Computed values

[r2SCAN] orthorhombic SrCaMg4Pt2 (space group Amm2): width of hyperbolic range = 0.00 eV, mean interband ε2 from 800 to 2500 nm = 33
[r2SCAN] orthorhombic Cu5Si2 (space group Cmcm): width of hyperbolic range = 0.00 eV, mean interband ε2 from 800 to 2500 nm = 30
[r2SCAN] Zr3Ti (space group Pmmn): width of hyperbolic range = 0.00 eV, mean interband ε2 from 800 to 2500 nm = 50
[r2SCAN] orthorhombic SrPdGa4 (space group Cmcm): width of hyperbolic range = 0.00 eV, mean interband ε2 from 800 to 2500 nm = 54